Calculated properties

With DFT-HSE06, we obtain for a substitutional Cu impurity at the In site in spinel In<sub>2</sub>CdO<sub>4</sub> (1/8 substitution) a substitution energy of 3.70 eV. Calculations on the (10-11) surface plane of trigonal ZrLi<sub>2</sub>F<sub>6</sub> (12.6 Å thin film) with r²SCAN+SOC yield an electron affinity (EA) of 3.11 eV.